Ga2OTeI2 (Pmm2)
functional: LDA+U
density of states within about 0.2 eV of the Fermi level: 0.153 states/eV per atom